Simulation summary

Q: What does r²SCAN give for a Zn atom (bonded to 4 O; 2.91 Å from the defect) at an O vacancy holding two H (charge +2; as one H on metal and a hydroxyl; the missing O was bonded to 2 In and 2 Zn; nearest metals Zn at 2.0 Å, In at 2.1 Å, In at 2.6 Å, Zn at 3.0 Å and Zn at 3.0 Å) in indium zinc oxide (amorphous, 1 In per 2 Zn) (remark: not checked against measurements; a learned potential made the glass; without the cell's charged background, about 0.2 eV higher per unit of positive charge; with the core hole its sign may differ)?
A: The initial-state ΔBE(Zn 1s) vs. the Zn mean in the defect-free film is 0.72 eV and the change in the atom's initial-state Zn 1s binding energy on introducing the defect is 0.24 eV.

Task: estimate the PBE0-D3(BJ)//ωB97X-D3(BJ) result for gaseous ScI (name: scandium monoiodide) (remark: not checked against measurements; a ground state's spin is unsure; probably a little low, as the bonds to iodine come out too short).
Answer: EA_v 1.10 eV

Task: estimate the DD-PBE0 on HSE06 geometries result for the Cr_Ga defect in monoclinic indium gallium zinc oxide [P2/m, monoclinic] (Ga and Zn ordered in rows, charge 0, spin 3/2, about Cs symmetry, nucleus: In with 6 O at 2.16 to 2.25 Å, 3.67 Å from the atom with the most spin).
Answer: C_Q(¹¹⁵In) 207 MHz and local spin population from Voronoi analysis 0.002 electrons

Task: estimate the transition-state theory on r²SCAN+rVV10 result for the reaction [C6H5N]H* + MoO2Cl2 → [C6H5N]MoO2Cl* + HCl at a full inhibitor layer of aniline (bound by aniline + OH* → C6H6N* + H2O; 4.5 per nm²), less one molecule per cell, on amorphous Al2O3 surface with an OH density of 7.2 nm⁻² (A = 1.11 nm², P = 10 Pa) (remark: not checked against measurements; one patch of a glass that a learned potential made; the slab has a lower form; with estimated vibrations).
Answer: log₁₀ of the Arrhenius prefactor for the surface reaction starting from the adsorbed state, in s⁻¹, at 400 °C 13.2 and log10 of the rate constant from the adsorbed state in s⁻¹ at 400 °C 7.8

Task: estimate the RPBE//r²SCAN+rVV10 result for phenylphosphonic acid adsorbed on clean W(110) (1.13 nm² supercell) (remark: not checked against measurements).
Answer: molecular adsorption energy (negative if bound) -1.62 eV

Q: What does rev-vdW-DF2 give for AlO adsorbed on Ru(0001)?
A: The Bader charge on the adsorbate (net) is 0.04 e, the Δφ on adsorption at 1.02 nm² per adsorbate is -0.41 eV and the harmonic ν_max of the adsorbate is 599 1/cm.

Q: What does r²SCAN give for a single O atom inserted into amorphous Mo2C (one simulation box, energy maximum along the lowest-barrier percolating route, surrounded by Mo at 1.94, 1.94 and 2.01 Å, before zero-point correction) (remark: not checked against measurements; for H in metallic glasses such barriers are mostly above the measured ones; a learned potential made the glass)?
A: The energy barrier to permeation per permeating atom measured from gas-phase O2 (S = 1) is -0.08 eV and the E_a for diffusion is 2.63 eV.

Q: What does r²SCAN give for an O atom (bonded to 4 Zn; 2.98 Å from the defect) at interstitial H (charge +1; as a hydroxyl; nearest metals Zn at 2.5 Å, Zn at 2.5 Å, Zn at 2.6 Å, Zn at 2.7 Å and Zn at 2.8 Å) in indium zinc oxide (amorphous, 1 In per 5 Zn) (remark: not checked against measurements; a learned potential made the glass; includes a lasting rearrangement of the glass; without the cell's charged background, about 0.2 eV higher per unit of positive charge; with the core hole its sign may differ)?
A: The initial-state ΔBE(O 1s) vs. the O mean in the defect-free film is -0.15 eV and the change in the atom's initial-state O 1s binding energy on introducing the defect is 0.11 eV.

Task: estimate the r²SCAN+rVV10//rev-vdW-DF2 result for SiN* → N* + Si* on the Si-terminated C54-TiSi2(111) surface (remark: not checked against measurements; the surface itself rearranges).
Answer: reaction energy with each species adsorbed separately -0.05 eV

Q: What does r²SCAN + transition-state theory give for interstitial H in amorphous Ga-Zn oxide (Ga:Zn = 2:1) (168-atom sample no. 1) (remark: a learned potential made the glass; the activation energy is too high, to judge by measurements)?
A: The base-10 logarithm of the defect diffusivity in cm²/s at 100 °C, Fermi energy at the conduction band edge, with trapping at charge -1 is -16.4, the base-10 logarithm of the defect diffusivity in cm²/s at 200 °C, Fermi energy at the conduction band edge, with trapping at charge -1 is -13.2, the base-10 logarithm of the defect diffusivity in cm²/s at 300 °C, Fermi energy at the conduction band edge, with trapping at charge -1 is -11.1 and the base-10 logarithm of the defect diffusivity in cm²/s at 400 °C, Fermi energy at the conduction band edge, with trapping at charge -1 is -9.6.

Task: estimate the rev-vdW-DF2 result for the band of the Ge-Cl stretch of Cl bonded to Ge (mixed with the motion of the slab's own bonds; one mode per cell) at the reacting site after the step SiH2Cl2(g) → SiH2Cl* + Cl* (at two bonded surface atoms (bare Ge and bare Ge)) on otherwise H-covered Si(110) (1.3 nm² cell) (remark: the product may have lower forms; less sure, as it couples to atoms that were held).
Answer: harm. freq. 347 1/cm

Q: What does rev-vdW-DF2 give for the reaction Al(CH3)Cl* → AlCl* + CH3* on Al/Co-terminated CoAl(110)?
A: The TS Al···C distance (bond cleavage) is 2.29 Å, the TS imaginary mode frequency with a frozen slab (absolute value) is 38 1/cm, the transition-state net Bader charge of the adsorbate is 0.48 e and the zero-point energy contribution to the forward activation barrier is -0.01 eV.

Task: estimate the optB88-vdW//rev-vdW-DF2 result for the reaction Ni(Cp)* → Ni(cyclo[CCHCHCHCH])* + H* on Ni/Si-terminated NiSi(111) (remark: the same calculation in rev-vdW-DF2 missed its lab check; a much lower path may exist).
Answer: reaction barrier measured from the adsorbed reactant 1.62 eV

Task: estimate the ωB97X-D3(BJ) result for the transition structure for forming Si(CH3)3 and SiH3Cl from SiCl(CH3)3 and SiH3 by gas-phase abstraction (reaction path with 2S+1 = 2).
Answer: breaking Si–Cl bond length 2.53 Å, Mayer bond order of the scissile silicon–chlorine bond 0.47, Si-Cl distance (forming bond) 2.42 Å and Si–Cl Mayer bond order (forming bond) 0.55

Task: estimate the r²SCAN result for the C_Al defect in zinc-blende aluminium arsenide [F-43m, cubic] (defect charge of +1).
Answer: isotropic on-site force constant of C 10.9 eV/Å²

Task: estimate the transition-state theory on r²SCAN+rVV10 result for one Ar atom in ordinary-density a-SiO2 constructed with a bond-switching algorithm (remark: this method missed its lab check on average over such films; the glass is a bond-switching model; uncertain by an order of magnitude or more; this model of silica is too open, and so too permeable).
Answer: log10 permeability in mol/(m s Pa) at 25 °C (dilute-gas limit, median of 5 cells) -30.3, log10 permeability in mol/(m s Pa) at 200 °C (dilute-gas limit, median of 5 cells) -24.4, log10 permeability in mol/(m s Pa) at 400 °C (dilute-gas limit, median of 5 cells) -21.3 and log10 permeability in mol/(m s Pa) at 900 °C (dilute-gas limit, median of 5 cells) -18.3

Task: estimate the r²SCAN + defect scattering theory result for the Al_Ir defect in cubic iridium [Fm-3m, cubic] (remark: spin-orbit coupling would change it).
Answer: specific residual resistivity (dilute limit) 3.83 μΩ cm per at.%

Q: What does PBE0-D3(BJ)/SMD//B3LYP-D4 give for the aqueous reaction of NH3 with Si(NHSiH3)2(OH)–NHSiH3 (a molecular model of silicon nitride) to cleave the Si–N linkage (extra explicit waters: 3, etchant: 1 M, mechanism: associative, path: alternative to the lowest found) (remark: this method missed its lab check; ωB97M-V's Si-N barriers are far below those from measured etch rates)?
A: The largest free energy barrier at 25 °C measured from the reactants or any preceding minimum is 99.3 kJ/mol.

Task: estimate the ωB97M-V//ωB97X-D3(BJ) result for the I⁻ + SiClI dissociation channel of isolated SiClI2⁻ (remark: not checked against measurements).
Answer: 0 K dissociation energy 1.64 eV

Task: estimate the scalar-relativistic ωB97M-V result for an isolated pair of neutral As and Sn atoms (lowest electronic state found, relative to the separate atoms) (remark: not checked against measurements).
Answer: interaction energy ΔE_int at 0.3 Å 9941.5 eV, interaction energy ΔE_int at 0.35 Å 6710.5 eV, interaction energy ΔE_int at 0.4 Å 4748.6 eV, interaction energy ΔE_int at 0.45 Å 3351.7 eV, interaction energy ΔE_int at 0.5 Å 2399.8 eV and interaction energy ΔE_int at 0.6 Å 1336.9 eV

Q: What does RPBE//rev-vdW-DF2 give for P2(a) → 2 P(a) over Mo(321) (remark: not checked against measurements)?
A: The reaction energy with each species adsorbed separately is -1.42 eV.

Q: What does RPBE give for coherently strained Mo on Pd(110) (remark: the same calculation in r2SCAN+rVV10 missed its lab check on wetting; the program warned about an electronic state; the slab's magnetism may be an artefact)?
A: The differential formation energy per atom of monolayer 1, unstrained bulk metal reference (wetting if negative) is 0.97 eV, the energy change per atom on transferring metal from its unstrained bulk to monolayer 2 is 0.06 eV, the energy change per atom on transferring metal from its unstrained bulk to monolayer 3 is 0.28 eV, the Δγ = (E_ML/sub − E_sub − N E_bulk)/A is 1.39 J m-2 and the monolayer binding energy per adatom, relative to atoms in vacuum, for the first ML (> 0 if bound) is 4.68 eV.

Task: estimate the ωB97M-V without VV10//ωB97X-D3(BJ) result for gaseous ZnMe(CH2tBu) (name: methyl(neopentyl)zinc) (remark: not checked against measurements).
Answer: average static electronic dipole polarizability 15.2 Å^3

Q: What does r²SCAN give for an In atom (bonded to 5 O at 2.04 to 2.35 Å) in amorphous In-Ga-Zn-O (In:Ga:Zn = 3:1:2) (sample 4, generated by quenching, no defect introduced) (remark: such values missed their lab check, which had only other elements; a learned potential made the glass)?
A: The ¹¹⁵In quadrupole coupling C_Q (eQV_zz/h) is 405 MHz and the electric-field-gradient (EFG) asymmetry η is 0.61.

Q: What does RPBE//rev-vdW-DF2 give for Cl atom transfer from adsorbed RuCl2(CO) to the Al-terminated RuAl(100) surface, leaving RuCl(CO)*?
A: The reaction barrier measured from the adsorbed reactant is 0.08 eV.

Q: What does r²SCAN give for a Zn atom (bonded to 3 O and 1 H; to 4 O without the defect; 1.71 Å from the defect) at an O vacancy holding one H (charge +1; as H on metal; the missing O was bonded to 1 Ga and 3 Zn; nearest metals Zn at 1.7 Å, Zn at 1.9 Å, Zn at 2.1 Å, Ga at 2.7 Å and In at 3.5 Å) in amorphous In-Ga-Zn-O (In:Ga:Zn = 1:2:1) (remark: not checked against measurements; a learned potential made the glass; without the cell's charged background, about 0.2 eV higher per unit of positive charge; with the core hole its sign may differ)?
A: The initial-state ΔBE(Zn 1s) vs. the Zn mean in the defect-free film is 0.36 eV and the change in the atom's initial-state Zn 1s binding energy on introducing the defect is 0.58 eV.

Q: What does HSE06 on r²SCAN+rVV10 geometries give for a 3-layer H-MoTe2 slab in the AbA/CaC/AbA configuration (anion positions in capital letters, lowest atomic plane first) (remark: not checked against measurements)?
A: The theoretical E_gap is 1.42 eV.

Q: What does HSE06-D3(BJ)//r²SCAN+rVV10 give for the reaction O-H* + AlMe2Cl → O-AlMeCl* + CH4 (first ligand exchange) on hydroxylated h-La2O3(0001) with 10.0 OH/nm² (1.20 nm² surface cell) (remark: r2SCAN+rVV10 missed its lab check on barriers; a higher saddle may lie on the way; a lower path may exist)?
A: The ΔE‡ (from the adsorbed state) is 0.94 eV, the transition-state energy relative to the separated reactants is -2.08 eV and the E_b,rev referenced to the adsorbed products is 2.01 eV.

Task: estimate the HSE result for a vacancy of Pt beside a vacancy of Se in free-standing monolayer 1T-PtSe2.
Answer: most stable charge state for E_F at midgap 0.00 e, highest thermodynamically stable charge state 1 e and stable charge state, min. -1 e

Q: What does r²SCAN+rVV10 give for a free-standing (100) slab of tetragonal (P42/nmc) HfO2 with 8 cation layers (orientation referred to a 3.6 Å × 3.6 Å × 5.2 Å cell, in-plane strain ε_xx = ε_yy = -1.5%, uncovered faces) (remark: not checked against measurements)?
A: The total energy of the uncleaved crystal at matching strain relative to that of undeformed monoclinic bulk (space group P21/c) is 143.3 meV per cation.

Q: What does LDA give for hexagonal wurtzite AlN with a cation-site Ca fraction of 4.17% and an anion-site O fraction of 4.17% (unstressed, disorder represented by a single Al46Ca2N46O2 quasirandom cell) (remark: not checked against measurements)?
A: The lattice constant a is 3.114 Å and the unit-cell dimension along the c axis is 4.958 Å.

Q: What does LAK give for tetragonal Zr2Ni2Sn [P4/mbm, tetragonal] (cell and coordinates from the r²SCAN meta-GGA)?
A: The mean Fermi velocity v_F is 4.77 ×10⁵ m/s.